Within Boltzmann equation in PBEsol, Ga4MnZnSe8 (P-4) (temperature: 300) (remark: without scattering by spins) is found to have a PBEsol-BTE ⟨κ_lat⟩ at 300 K of 5.30 W m⁻¹ K⁻¹, a lowest directional κ_L at 300 K from the PBEsol phonon Boltzmann transport equation of 4.81 W m⁻¹ K⁻¹ and a max/min anisotropy ratio of κ_lat at 300 K from Boltzmann transport calculations using the PBEsol functional of 1.30.